Within r²SCAN, Ba<sub>3</sub>CaO<sub>12</sub>Ti<sub>4</sub> (space group No. 229) (remark: doubtful: the cell and its end members may not have kept one structure) is found to have an energy relative to the composition-weighted average of BaTiO<sub>3</sub> and CaTiO<sub>3</sub> in their Pm-3m forms of 8.952 meV per atom.
BaCa<sub>3</sub>O<sub>12</sub>Ti<sub>4</sub> (space group No. 229) was studied in PBE (remark: doubtful: the cell and its end members may not have kept one structure), where its energy relative to the composition-weighted average of BaTiO<sub>3</sub> and CaTiO<sub>3</sub> in their Pm-3m forms equals 8.183 meV per atom.
tetragonal BaCaTi2O6 (space group P4/mmm, tetragonal) was studied in rigid-ion Morse (force field), where its energy relative to the composition-weighted average of BaTiO<sub>3</sub> and CaTiO<sub>3</sub> in their Pm-3m forms equals 12.40 meV per atom.